## InGaP2 with an a-Ti0.6Nd0.4O1.8 overlayer
dielectric-dependent PBE0 results
remark: a learned potential made the glass; this method failed its lab check; 4f levels left out
computed E_g of the dielectric: 5.038 eV